Simulation summary

- AgTlGeCl$_6$ (space group P312): PBEsol elastic Debye temperature 128.2 K
- Ti2InZn (space group P4/mmm): r2SCAN resistivity from phonons at 300 K (in the basal plane) 37.57 μΩ cm, resistivity from phonons at 300 K (along c) 78.16 μΩ cm, electron-phonon coupling constant λ 0.478, electrons' mean free path at 300 K 3.062 nm